With r2SCAN meta-GGA, we obtain for Ti4Co5Ni (P4/mmm, No. 123) an enthalpy of formation of -0.30 eV atom⁻¹.
With r2SCAN meta-GGA, we obtain for SrLaIr (P2_1/m, No. 11) an enthalpy of formation of -0.51 eV atom⁻¹.
With r2SCAN meta-GGA, we obtain for Ca3CuSi3 (C2/m, No. 12) an enthalpy of formation of -0.54 eV atom⁻¹.
Calculations on NaNi(SO4)2 (C2/m) with r2SCAN+U yield an enthalpy of formation of -1.55 eV atom⁻¹.
With r2SCAN+U, we obtain for Rb2NiAuO4 (Cm, No. 8) an enthalpy of formation of -1.09 eV atom⁻¹.
Calculations on Rb2Ba6Sb5HO (I4/mcm) with r2SCAN+rVV10 yield an enthalpy of formation of -1.30 eV atom⁻¹.
With r2SCAN meta-GGA, we obtain for SrZn2Sn2 (I4/mmm) an enthalpy of formation of -0.38 eV atom⁻¹.
Calculations on CsRbAuAs (P2_1/m, No. 11) with r2SCAN+rVV10 yield an enthalpy of formation of -0.60 eV atom⁻¹.
Calculations on Rb3Y2(BO3)3 (Pna21) with r2SCAN meta-GGA yield an enthalpy of formation of -2.88 eV atom⁻¹.
With r2SCAN+rVV10, we obtain for C12H19Ga (P-1) an enthalpy of formation of -0.09 eV atom⁻¹.
Calculations on TlV2Br6 (C2/m, No. 12) with r2SCAN+U+rVV10 yield an enthalpy of formation of -1.05 eV atom⁻¹.
With r2SCAN meta-GGA, we obtain for Zr3Cu4Zn4 (Immm, No. 71) an enthalpy of formation of -0.20 eV atom⁻¹.
Calculations on CsRb2AlSb2 (Ibam, No. 72) with r2SCAN+rVV10 yield an enthalpy of formation of -0.55 eV atom⁻¹.
Calculations on HgTeO3 (P-1, No. 2) with r2SCAN meta-GGA yield an enthalpy of formation of -0.82 eV atom⁻¹. In experiments on HgTeO3 (phase not stated), the formation enthalpy is -441.62 kJ/mol.
With r2SCAN meta-GGA, we obtain for Sr3W5N12 (Ia-3d, No. 230) an enthalpy of formation of -0.79 eV atom⁻¹.
With r2SCAN meta-GGA, we obtain for CaAu2 (Imma, No. 74) an enthalpy of formation of -0.76 eV atom⁻¹.
Calculations on AgNb3Se6 (P6_3/mcm, No. 193) with r2SCAN meta-GGA yield an enthalpy of formation of -0.89 eV atom⁻¹.
With r2SCAN meta-GGA, we obtain for Mg14AlSi (P-6m2, No. 187) an enthalpy of formation of 0.04 eV atom⁻¹.
With r2SCAN meta-GGA, we obtain for BeMoN2 (P6_3mc, No. 186) an enthalpy of formation of -0.86 eV atom⁻¹.
Calculations on Zr4PdAu (P4/mmm, No. 123) with r2SCAN meta-GGA yield an enthalpy of formation of -0.47 eV atom⁻¹.
Calculations on Ag2CuFeF7 (C2/c, No. 15) with r2SCAN+U yield an enthalpy of formation of -1.90 eV atom⁻¹.
With r2SCAN+rVV10, we obtain for LiAt (P6_3mc, No. 186) an enthalpy of formation of -1.14 eV atom⁻¹.
Calculations on SrMgIn2I6 (R3, No. 146) with r2SCAN+rVV10 yield an enthalpy of formation of -1.08 eV atom⁻¹.
With r2SCAN meta-GGA, we obtain for Li4Tb3BiSe8 (R-3m) an enthalpy of formation of -1.67 eV atom⁻¹.